Computed values

## K3RhF6 (Fm-3m)
HSE06 results
calculated energy gap: 4.75 eV

## monoclinic ZnAu2RhO4 (P2/m), compare: mixture
PBEsol against the same mixture results
PBEsol decomposition energy ΔE_decomp (compound minus competing-phase mixture): 26 meV/atom

## tetragonal Sc2FeCoC2 (P4_2/mcm)
r²SCAN results
highest magnetic moment on any atom: 1.79 Bohr magnetons
Js: 0.00 T
Fermi-level spin polarization magnitude: 0.0 %
ferromagnetic stabilization energy relative to the lowest competing magnetic order: -164 meV per magnetic atom

## YCo2B6 (Immm)
PBE results
E_f: -0.48 eV per atom